PBE run on Mn6Ni2CN (P4/mmm) finished: volume = 11.3 Å³ per atom
PBEsol run on ZrMoP2 (Imm2), +1.5% uniaxial strain along [001] finished: calculated band gap = 0.00 eV